Computed values

According to rev-vdW-DF2, MoS3 (Pnma) (-1.2% biaxial strain in the (001) plane) has a harmonic mean of the directional hole effective masses of 0.796 mₑ, an elastic strain energy of 1.420 meV/atom and an average in-plane stress (σxx + σyy)/2 (tensile > 0) of -0.685 GPa.

At the r²SCAN level, rhombohedral NiCdF₆ (R3̄) (uniaxial strain ∥ [0001]: -2%) shows a harmonic mean of the directional hole effective masses of 4.372 mₑ, an elastic strain energy of 0.910 meV/atom and a uniaxial stress σ (positive in tension) of -1.088 GPa.

At the GGA-PBEsol level, rhombohedral ordered Rb₀.₅K₀.₅ClF₆ (R3̄) shows a harmonic mean of the directional hole effective masses of 4.632 mₑ.

At the r²SCAN level, Al3InP4S12Se4 (P1) shows a harmonic mean of the directional hole effective masses of 0.993 mₑ and a median ħω of optical transitions of 6.306 eV.